Simulation summary

With DFT-r2SCAN, we obtain for a sodium–hydrogen defect pair (Na(Cu)–H(i)) in cuprite Cu2O (charge +1, C1 symmetry, atom: the defect's H, with 1 O and 1 Na as neighbours) (remark: the structure may be metastable in r2SCAN) a bond angle θ(O-H-Na) of 83 deg.
Calculations on an O atom (bonded to 2 In and 1 Ga; 3.09 Å from the defect) at an O vacancy holding one H (charge -1; as H on metal; the missing O was bonded to 1 In, 1 Ga and 1 Zn; nearest metals Ga at 1.8 Å, Zn at 2.5 Å, In at 2.6 Å, Zn at 3.0 Å and In at 3.5 Å) in a-InGaZnO (In:Ga:Zn = 4:2:3) with LAK on r2SCAN geometries (remark: such values missed their lab check; a learned potential made the glass; it may ionize in a larger cell; metals trap two of the electrons, and in HSE06 such forms are almost never as stable as charge +1) yield an oxygen-17 quadrupolar coupling C_Q of 4.31 MHz.
With ωB97X-D3(BJ), we obtain for gaseous Mo((CH3)3CN)2(N(CH3)2)I a μ_tot of 4.30 D.
With optB86b-vdW on r2SCAN geometries, we obtain for Al(i) migration in TaN (P-62m) (remark: not checked against measurements; may not be converged with the cell's size; a lower path may be missing) a highest saddle-point energy along the Al diffusion path relative to bulk Al of 9.49 eV.
With r2SCAN with semicore states, we obtain for an O atom (bonded to 1 Ga and 3 Zn at 1.87 to 2.06 Å) in a-InGaZnO (In:Ga:Zn = 1:3:6) (pristine, quenched model 5) (remark: such values missed their lab check; a learned potential made the glass; the sign means little, as η is near 1) an oxygen-17 quadrupolar coupling C_Q of 1.84 MHz.
With PBEsol + non-self-consistent spin-orbit coupling on rescaled r2SCAN geometries, we obtain for a free-standing 1.91 nm thick (110) film of OsAl (Pm-3m) (number of atomic layers N = 9) an electronic density of states at the Fermi energy, N(EF) of 0.703 states/(eV atom).
Calculations on osmium replacing aluminum in corundum (Al2O3) (charge 0, spin 1/2, about C3 symmetry, nucleus: O with 3 Al at 1.84 to 2.03 Å and 1 Os at 2.04 Å, 2.04 Å from the atom with the most spin, mean of 3 alike) with DFT-HSE06 yield a smallest-magnitude principal value of the ¹⁷O hyperfine tensor of 2.04 MHz, an intermediate-magnitude principal value of the ¹⁷O hyperfine tensor of 3.11 MHz, a largest-magnitude principal value of the ¹⁷O hyperfine tensor of -11.1 MHz and a core spin-polarisation contribution to A_iso(¹⁷O) of 2.41 MHz.
Calculations on an interstitial potassium atom in trigonal Te with DD-RSH-CAM + a hydrogenic model with r2SCAN's band mass (remark: an unsure finite-size correction; a lower state may be missing; spin-orbit coupling matters here, and is left out; this method missed its lab check) yield a donor level (0/1+) above Ev of 0.41 eV and a donor level (0/1+) below Ec of 0.00 eV.
Calculations on a free-standing 1.19 nm thick (101) film of MoSi2 (I4/mmm) (atomic layers: 12, termination: Si on Mo (both surfaces), as-cut outer layer spacing: 0.99 Å, adsorbate: Cl (ordered, top surface), coverage: 7.4 atoms/nm², temperature: 300 K, current direction: [010]) with PBEsol on rescaled r2SCAN geometries (remark: not checked against measurements; the adsorbed atoms are so close that they probably repel and overlap) yield a ballistic conductance per unit width at E − EF = -0.2 eV of 5.74 G₀/nm, a ballistic conductance per unit width at E − EF = -0.1 eV of 5.48 G₀/nm, a ballistic conductance per unit width at E − EF = +0.1 eV of 3.95 G₀/nm and a ballistic conductance per unit width at E − EF = +0.2 eV of 3.49 G₀/nm.
Calculations on AlH3(N(CH3)3) on the Ru(0001) surface at an Cl precoverage of 5.9 per nm² (in-plane cell area 1.02 nm²) with r2SCAN+rVV10//rev-vdW-DF2 (remark: the same calculation in rev-vdW-DF2 missed its lab check on clean surfaces) yield an adsorption energy (negative values indicate binding) of -3.97 eV.
With PBEsol on HSE06 geometries, we obtain for vanadium replacing zirconium in baddeleyite (ZrO2) (charge -1, spin 1, about C1 symmetry, nucleus: O with 2 Zr at 2.03 to 2.05 Å and 1 V at 2.05 Å, 2.05 Å from the atom with the most spin) an isotropic ¹⁷O hyperfine constant A_iso of 0.99 MHz, an anisotropic ¹⁷O hyperfine coupling constant b (A∥ = a + 2b) of 1.05 MHz and a net unpaired spin inside the atomic Voronoi polyhedron of 0.006 electrons.
With r2SCAN+rVV10//rev-vdW-DF2, we obtain for the reaction Co(tmeda)Cl2* → Co(tmeda)Cl* + Cl* on Si-terminated CoSi2(111) precovered with 8.1 H per nm² (1.49 nm² cell, tmeda: tetramethylethylenediamine) (remark: the same calculation in rev-vdW-DF2 missed its lab check on clean surfaces' barriers; an adsorbed state may be short-lived; it may split as it lands; the layer has a lower arrangement that the search missed; the barrier may be far too high, as the path may not begin at the reactant's lowest pose; the barrier may be far too high, as the top wasn't joined to the reactant; no saddle, as the path falls straight to the products) a barrier along the proposed path, relative to the adsorbed reactant of 0.40 eV.
With RPBE//r2SCAN+rVV10, we obtain for the etch step (*N)2SiF2 + HCl(g) → (*N)SiClF2 + *NH (HCl breaking the Si-N back bond; once the site has reacted with 1 HF; the site also has a dative bond to *NH2) on NH2/NH-terminated β-Si3N4(0001) (6.0 and 6.0 nm⁻², respectively) (surface area of 1.50 nm² per cell) (remark: r2SCAN+rVV10 missed its lab check on barriers; a higher saddle may lie on the way; a lower path may exist) an activation energy from the adsorbed state of 3.54 eV, a ΔETS (relative to the separated reactants) of 2.99 eV and an Eb,rev of 2.28 eV.
Calculations on H–N bond scission of NH* to H* + N* over the Al/Ru termination of RuAl(110) with rev-vdW-DF2 (remark: this method missed its lab check) yield a forward activation barrier from the adsorbed reactant of 1.23 eV.
With HISS + transition-state theory with a kT/h prefactor, we obtain for Ge dangling bond back-bonded to two Ge and one O near the HfO2/Ge(001) interface (0.4 Å into the Ge from interface 2, the lower (001) face of Ge against HfO2, total charge +1, reaction: Ge-H → bare Ge + H in a nearby bond) (remark: one path at one site in one model; a route with other bond changes is lower; more than one step, with one saddle converged; a carrier stays in the bands, so the reacting atoms have another charge; not checked against measurements) a log10 of the forward rate constant (s⁻¹) from the ZPE-corrected barrier at 125 °C of -11.6, a log10 of the forward rate constant (s⁻¹) from the ZPE-corrected barrier at 400 °C of -1.3, a common logarithm of the zero-point-corrected back-reaction rate in s⁻¹ at 125 °C of 5.9 and a common logarithm of the zero-point-corrected back-reaction rate in s⁻¹ at 400 °C of 9.0.
Calculations on manganese replacing gallium in ZnInGaO4 (R3m) (ordered supercell, q = 0, 4 unpaired spins, defect density 1e20 cm⁻³) with PBEsol (partly with r2SCAN force constants) + T-matrix and Boltzmann transport (remark: the same calculation in r2SCAN missed its lab check; leaves out scattering by the defect's spin or reorientation; the real, disordered material conducts heat much less well) yield a phonon thermal conductivity normal to the c-axis at 300 K of 24.8 W/(m K) and a lattice thermal conductivity along the c axis at 300 K of 16.5 W/(m K).